With SG4, we obtain for a (11-20)-oriented surface of BaSr2Mg2In2 in R-3m (slab thickness = 13.0 Å) (remark: doubtful: it includes the strain energy of another functional's geometry) a surface energy of 0.7 J/m2. Calculations on a (100)-oriented surface of TiNi4Cu3 in I4/mmm (slab thickness = 5.5 Å) with PET-OMat-S (machine-learned potential) yield a surface energy of 2.1 J/m2. With hybrid DFT (HSE06), we obtain for the (110) surface of V2Pd3 in I4/mmm (3.8 Å film) (remark: doubtful: it includes the strain energy of another functional's geometry) a surface energy of 2.0 J/m2. With PET-MAD-S 1.6 (machine-learned potential), we obtain for a (100)-oriented surface of B5P2AsSb2 in C2 (slab thickness = 3.8 Å) a surface energy of 1.6 J/m2. Calculations on a (001)-oriented surface of YRe4Si2 in P4_2/mnm (slab thickness = 10.3 Å) with PET-MAD-S 1.6 (machine-learned potential) yield a surface energy of 3.0 J/m2. Calculations on the (010) surface of La3Al2Sn2 in Immm (11.4 Å film) with N12 (remark: doubtful: it includes the strain energy of another functional's geometry) yield a surface energy of 1.2 J/m2. With mBEEF, we obtain for a (001)-oriented surface of Na2Cu2ZrS4 in C2/m (slab thickness = 13.0 Å) (remark: doubtful: it includes the strain energy of another functional's geometry) a surface energy of 0.3 J/m2. Calculations on the (11-20) surface of Al4PAs3 in P3m1 (9.9 Å film) with PET-OMat-S (machine-learned potential) yield a surface energy of 0.7 J/m2. With hybrid DFT (HSE06), we obtain for a (110)-oriented surface of NaLiZnSe2 in C2/m (slab thickness = 11.4 Å) a surface energy of 0.5 J/m2. With DFT (r2SCAN), we obtain for a (110)-oriented surface of CsCl-type TmCd in Pm-3m (slab thickness = 5.2 Å) (remark: doubtful) a surface energy of 0.8 J/m2. Calculations on a (010)-oriented surface of Na6CdGe2 in C2/m (slab thickness = 10.4 Å) with vdW-DF-cx (remark: doubtful: it includes the strain energy of another functional's geometry) yield a surface energy of 0.5 J/m2. With DFT (PBEsol), we obtain for a (010)-oriented surface of Ca2HfPbO6 in P2_1/c (slab thickness = 5.8 Å) a surface energy of 1.1 J/m2. With DFT (PBEsol), we obtain for a (010)-oriented surface of FrSeO2F in P2_1/m (slab thickness = 9.9 Å) a surface energy of 0.2 J/m2. Calculations on the (110) surface of Au8Ag in I4/mmm (12.2 Å film) with PET-OMat-S (machine-learned potential) yield a surface energy of 0.8 J/m2. With DFT (r2SCAN), we obtain for a (100)-oriented surface of stannite Cu2HgGeS4 (slab thickness = 5.5 Å) a surface energy of 0.6 J/m2. With DFT-LDA, we obtain for a (11-20)-oriented surface of ordered In0.2Ga0.8P in R3m (slab thickness = 5.9 Å) (remark: doubtful: it includes the strain energy of another functional's geometry) a surface energy of 1.0 J/m2.